BaTiO₃ (perovskite, 8 f.u.) with In-for-Ti substitution (×1) and interstitial H (×1) (most stable configuration found, fully relaxed cell, P1 symmetry) was studied in r²SCAN+rVV10 (remark: not checked against measurements), where its ECN of Ti equals 4.9, its largest deviation of Ti from its ideal lattice site equals 0.26 angstrom, its average bond length dav of In equals 2.158 angstrom, its shortest In bond length equals 2.143 angstrom, its ECN of In equals 6 and its largest deviation of In from its ideal lattice site equals 0.06 angstrom.